DFT results

B-doped In2O3 (Ia-3, 6.25% of In sites substituted, 1.9×10²¹ cm⁻³), periodic neutral doping, 6 O neighbour shell, cell fixed at the r2SCAN lattice of the undoped host, site symmetry 1; r²SCAN (remark: not checked against measurements; another form is close in energy, and other methods may prefer it); mean nearest-neighbor distance of B 2.291 Å; shortest nearest-neighbor distance of B 1.395 Å; longest nearest-neighbor distance of B 3.337 Å; displacement of B from the lattice site 1.05 Å; mean nearest-neighbor distance of the replaced atom in the undoped host 2.189 Å; mean linear lattice strain if the cell were freed -0.281 %
β-Si3N4(0001) precovered with 6.0 F/nm² and 6.0 NH/nm², with 2.0 N/nm² each then replaced by 3 F, reaction N(surface) + 3 HF(g) → 3 F(surface) + NH3(g), 1.50 nm^2 surface supercell; rev-vdW-DF2//r2SCAN+rVV10 (remark: not checked against measurements; a rebuilt layer, which a real surface needn't reach); mean reaction energy (from 1.3 per nm² up to this coverage) -2.30 eV
gas-phase protolysis Pt(MeCp)(CH3)Cl2 + HCl → Pt(MeCp)Cl3 + CH4; ωB97X-D3(BJ); Pt-Cl distance (new bond in the first product) 2.31 Å; Pt-Cl Mayer bond order (new bond in the first product) 0.82; Hirshfeld charge on the Pt in the first product 0.52 e; H-C distance (new bond in the second product) 1.10 Å; H-C Mayer bond order (new bond in the second product) 1.00
CF2 adsorbed on chlorinated α-Al2O3(0001), with 5.1 terminal Cl and 5.1 bridging OH per nm², coverage 0.73 per nm², intact; HSE06-D3//r2SCAN+rVV10 (remark: not checked against measurements; at best metastable, as a reacted form is lower in r2SCAN+rVV10; a bond of the surface opens); adsorption energy (negative if bound) -0.67 eV